compound & system & theory & remark & ¹⁷O NMR quadrupolar coupling parameter C_Q [MHz] & asymmetry parameter η of the electric field gradient tensor \\
\hline
low-density amorphous InGaZnO$_4$ (5.53 g/cm³) & O atom (bonded to 1 Ga and 2 Zn at 1.80 to 1.98 Å), defect-free, quenched sample 7 & r2SCAN meta-GGA & such values missed their lab check; a learned potential made the glass & 4.00 & 0.50 \\